## Pd2MgY [Fm-3m]
PBEsol results
electrical resistivity of a square nanowire 8 nm wide at room temperature: 22.1 micro-ohm cm

## Au5Ca [F-43m]
r²SCAN results
formation energy: -0.44 eV per atom

## hexagonal K2GeF6 [P6_3mc]
DD-r2SCANH with spin-orbit coupling results
difference between the lowest direct and fundamental band gaps (E_dir − E_g) in DD-r2SCANH: 0.00 eV

## InSm3C [Pm-3m]
PBEsol results
volumetric mass density: 7.76 g/cc
DOS at E_F: 0.38 per eV per atom

## MnRuAs [P4/nmm]
r2SCAN, from the Fermi surface results
average Drude plasma frequency: 2.29 eV

## CaIr2In7 [I4/mmm]
r²SCAN results
average 700–1350 nm optical absorption per particle volume for a small spherical nanoparticle in water: 5.1 μm² per μm³
average 400–700 nm optical absorption per particle volume for a small spherical nanoparticle in water: 19.8 μm² per μm³

## BaCuInS3 [Cmcm]
HSE06 results
calculated direct band gap: 1.44 eV

## BeTaB [Imma]
r²SCAN results
calculated bandgap energy: 0.00 eV

## ZnBa2GeSi2 [Imm2]
anisotropic Eliashberg theory in PBEsol results
anisotropic Eliashberg T_c: 2.2 K

## Cs2RbLuF6 [P21/c]
r²SCAN results
remark: without LO-TO splitting
highest Γ-point phonon frequency: 483 cm-1

## ZrI2 [R3m]
vdW-DF3-opt2 results
formation energy: -0.92 eV per atom
experimental value: ZrI2 (phase not stated): formation enthalpy -259.41 kJ/mol (298 K)

## MoO2(SeO3) [P21/m]
r2SCAN+rVV10 results
volumetric mass density: 4.29 g/cc
signed distance to the hull of all other phases (positive above): 19 meV atom⁻¹
cohesive energy (E_coh): 4.78 eV per atom

## TcMg2LiN4 [Pna2_1]
r²SCAN results
formation energy: -0.69 eV per atom

## BiYBr6 [R3]
r2SCAN+rVV10 results
magnetic moment: 0.00 μ_B/atom

## SnGa2SiS6 [P1]
r2SCAN+rVV10 results
static relative permittivity: 11.1

## BaNaP [P4/nmm]
r2SCAN+rVV10 results
calculated Kane parameter E_p for the transition across the lowest direct bandgap: 1.63 eV